Calculated properties

## bare RuAl(110), I atom (bonded to 2 Ru of the surface) of reacted SiH2I2 (split into SiH (on Ru), H (on Ru), I (on Ru) and I (on Al and Ru)), coverage 1.00 per nm²
PBEsol ΔSCF on r2SCAN+rVV10 geometries results
remark: not checked against measurements; other products may be lower
core-level I 3d5/2 binding-energy shift (relative to I bonded to Si in gaseous SiH2I2, after adding the adsorbate-free surface's work function): -2.17 eV

## Ru(0001)-(2×2) with 0.25 ML of O in hcp sites, I atom (in ISi; bonded to Si) of reacted SiI4 (split into ISi (on O and Ru) and 3 × I (on Ru)), coverage 0.99 × 10¹⁴ cm⁻²
PBEsol ΔSCF on r2SCAN+rVV10 geometries results
remark: not checked against measurements; other products may be lower
core-level I 3d5/2 binding-energy shift (relative to I bonded to Si in gaseous SiI4, after adding the adsorbate-free surface's work function): -1.67 eV

## clean Si(100)-p(2×2) with buckled dimers, I atom (bonded to Si of the surface) of reacted SiH2I2 (split into H2ISi (on Si) and I (on Si)), coverage 0.85 × 10¹⁴ cm⁻²
PBEsol ΔSCF on r2SCAN+rVV10 geometries results
remark: not checked against measurements; other products may be lower
core-level I 3d5/2 binding-energy shift (relative to I bonded to Si in gaseous SiH2I2): -2.00 eV

## adsorbate-free Ir(111), I atom (bonded to 3 Ir of the surface; one of 2 alike) of reacted SiH2I2 (split into SiH (on Ir), H (on Ir) and 2 × I (on Ir)), coverage 0.98 × 10¹⁴ cm⁻²
r2SCAN ΔSCF on r2SCAN+rVV10 geometries results
remark: not checked against measurements; other products may be lower
core-level I 3d5/2 binding-energy shift (relative to I bonded to Si in gaseous SiH2I2, after adding the adsorbate-free surface's work function): -1.21 eV
initial-state part of the I 3d5/2 shift (relative to I bonded to Si in gaseous SiH2I2, after adding the adsorbate-free surface's work function): 2.06 eV
final-state (screening) part of the I 3d5/2 shift (relative to I bonded to Si in gaseous SiH2I2, after adding the adsorbate-free surface's work function): -3.27 eV